{"formula": "a bilayer of α-In2Se3-type Ga2Se3 (fourfold side down) on α-In2Se3-type Ga2Se3 (fourfold side up) in AcBbA CbBaC stacking", "case": "sites lettered from the bottom, anions in capitals", "xc": "r²SCAN+rVV10", "remark": "not checked against measurements; rough, as the fitted sliding curve is poor", "interlayer shear mode of rigid layers [cm-1]": 12.3}
{"formula": "1T-SnS2 bilayer in the AA (AbC AbC) configuration", "case": "stacking sequence read from the bottom up, capital letters denote anions", "xc": "optB86b-vdW", "remark": "not checked against measurements", "interlayer shear mode of rigid layers [cm-1]": 21.1, "interlayer breathing mode of rigid layers [cm-1]": 31.9}
{"formula": "1T-ZrSe2 bilayer in the AA (AbC AbC) configuration", "case": "stacking sequence read from the bottom up, capital letters denote anions", "xc": "rev-vdW-DF2", "remark": "not checked against measurements", "interlayer shear mode of rigid layers [cm-1]": 18.5, "interlayer breathing mode of rigid layers [cm-1]": 34.3}
{"formula": "a bilayer of α-In2Se3-type In2S3 (fourfold side down) on α-In2Se3-type In2S3 (fourfold side up) in AcBbA CbBaC stacking", "case": "sites lettered from the bottom, anions in capitals", "xc": "rev-vdW-DF2", "remark": "not checked against measurements; a layer's own planes slip at some shifts, so it may keep its form only by symmetry", "interlayer shear mode of rigid layers [cm-1]": 15.1, "interlayer breathing mode of rigid layers [cm-1]": 23.8}
{"formula": "bilayer SnSe2 (parallel, AbC BcA stacking)", "case": "stacking sequence read from the bottom up, capital letters denote anions", "xc": "rev-vdW-DF2", "remark": "not checked against measurements", "interlayer shear mode of rigid layers [cm-1]": 11.8, "interlayer breathing mode of rigid layers [cm-1]": 25.2}